Computed values

Within DD-r2SCANH with spin-orbit coupling, zinc silicate-II is found to have an excess of the least direct gap over the band gap by DD-r2SCANH of 0.07 eV.
HgZnSnGeP4 in I-4 was studied in DD-r2SCANH with spin-orbit coupling, where its excess of the least direct gap over the band gap by DD-r2SCANH equals 0.00 eV.
I$_{6}$InSc in No. 146 was studied in DD-r2SCANH with spin-orbit coupling, where its excess of the least direct gap over the band gap by DD-r2SCANH equals 0.06 eV.
BaCaCs$_{4}$H$_{8}$ in No. 129 was studied in DD-r2SCANH with spin-orbit coupling, where its excess of the least direct gap over the band gap by DD-r2SCANH equals 0.91 eV.
Within DD-r2SCANH, NaSiB3 in R-3m is found to have an excess of the least direct gap over the band gap by DD-r2SCANH of 0.16 eV.
Within DD-r2SCANH with spin-orbit coupling, As$_{6}$CsGeNaSi$_{5}$ in No. 11 is found to have an excess of the least direct gap over the band gap by DD-r2SCANH of 0.02 eV.
Within DD-r2SCANH with spin-orbit coupling, FHf$_{5}$O$_{29}$YZr$_{10}$ in No. 1 is found to have an excess of the least direct gap over the band gap by DD-r2SCANH of 0.09 eV.
BeCu$_{2}$S$_{4}$Si in No. 121 was studied in DD-r2SCANH with spin-orbit coupling, where its excess of the least direct gap over the band gap by DD-r2SCANH equals 0.16 eV.
Lu$_{6}$Te$_{15}$Y$_{4}$ in No. 12 was studied in DD-r2SCANH with spin-orbit coupling, where its excess of the least direct gap over the band gap by DD-r2SCANH equals 0.73 eV.
MgNSbTh in No. 129 was studied in DD-r2SCANH with spin-orbit coupling, where its excess of the least direct gap over the band gap by DD-r2SCANH equals 0.27 eV.
Within DD-r2SCANH, K$_{2}$MgO$_{4}$Ti in No. 29 is found to have an excess of the least direct gap over the band gap by DD-r2SCANH of 0.00 eV.
CsGaS$_{2}$-mC16 in No. 15 was studied in DD-r2SCANH with spin-orbit coupling, where its excess of the least direct gap over the band gap by DD-r2SCANH equals 0.00 eV.
Within DD-r2SCANH with spin-orbit coupling, Li$_{2}$Mg$_{2}$SiSr$_{2}$Te$_{3}$ in No. 164 is found to have an excess of the least direct gap over the band gap by DD-r2SCANH of 0.92 eV.
Within DD-r2SCANH with spin-orbit coupling, N$_{4}$SnTiZn$_{2}$ in No. 31 is found to have an excess of the least direct gap over the band gap by DD-r2SCANH of 0.08 eV.
Within DD-r2SCANH with spin-orbit coupling, Br$_{4}$PbRb$_{2}$ in No. 61 is found to have an excess of the least direct gap over the band gap by DD-r2SCANH of 0.00 eV.
Within DD-r2SCANH with spin-orbit coupling, kesterite Cu2ZnGeS4 in I-4 is found to have an excess of the least direct gap over the band gap by DD-r2SCANH of 0.00 eV.
Within DD-r2SCANH with spin-orbit coupling, FKMoO$_{3}$ in No. 11 is found to have an excess of the least direct gap over the band gap by DD-r2SCANH of 0.03 eV.
rubidium hexatitanate in No. 12 was studied in DD-r2SCANH with spin-orbit coupling, where its excess of the least direct gap over the band gap by DD-r2SCANH equals 0.13 eV.
Al$_{2}$Ba$_{2}$GeLi$_{2}$Mg$_{2}$N$_{8}$Si in No. 1 was studied in DD-r2SCANH with spin-orbit coupling, where its excess of the least direct gap over the band gap by DD-r2SCANH equals 0.01 eV.
Cd7Zn2(OH)Se2S6Cl in P21/m was studied in DD-r2SCANH with spin-orbit coupling, where its excess of the least direct gap over the band gap by DD-r2SCANH equals 0.00 eV.
Within DD-r2SCANH with spin-orbit coupling, K2CuGaAs2 in P42/m is found to have an excess of the least direct gap over the band gap by DD-r2SCANH of 0.37 eV.
F$_{4}$K$_{3}$O$_{2}$SnTl in No. 41 was studied in DD-r2SCANH with spin-orbit coupling, where its excess of the least direct gap over the band gap by DD-r2SCANH equals 0.47 eV.
O$_{6}$Ra$_{2}$TeZn in No. 225 was studied in DD-r2SCANH with spin-orbit coupling, where its excess of the least direct gap over the band gap by DD-r2SCANH equals 0.04 eV.
Within DD-r2SCANH with spin-orbit coupling, BaLaSiN3 in Cmce is found to have an excess of the least direct gap over the band gap by DD-r2SCANH of 0.31 eV.
aluminium monobromide in No. 216 was studied in DD-r2SCANH with spin-orbit coupling, where its excess of the least direct gap over the band gap by DD-r2SCANH equals 0.34 eV.
Within DD-r2SCANH with spin-orbit coupling, As$_{6}$CdO$_{24}$Ti$_{4}$ in No. 2 is found to have an excess of the least direct gap over the band gap by DD-r2SCANH of 0.00 eV.
Within DD-r2SCANH with spin-orbit coupling, Cd$_{2}$MgS$_{4}$Zn in No. 82 is found to have an excess of the least direct gap over the band gap by DD-r2SCANH of 0.00 eV.
Within DD-r2SCANH with spin-orbit coupling, ordered MgTe$_{0.75}$S$_{0.25}$ in No. 25 is found to have an excess of the least direct gap over the band gap by DD-r2SCANH of 0.00 eV.
Within DD-r2SCANH with spin-orbit coupling, ordered CdTe$_{0.5}$Se$_{0.5}$ in No. 160 is found to have an excess of the least direct gap over the band gap by DD-r2SCANH of 0.00 eV.
Within DD-r2SCANH, BBe$_{2}$N$_{4}$P in No. 7 is found to have an excess of the least direct gap over the band gap by DD-r2SCANH of 0.23 eV.
AgAl$_{2}$CuS$_{4}$ in No. 82 was studied in DD-r2SCANH with spin-orbit coupling, where its excess of the least direct gap over the band gap by DD-r2SCANH equals 0.00 eV.
Within DD-r2SCANH with spin-orbit coupling, Mg2TaN3 in Fddd is found to have an excess of the least direct gap over the band gap by DD-r2SCANH of 0.00 eV.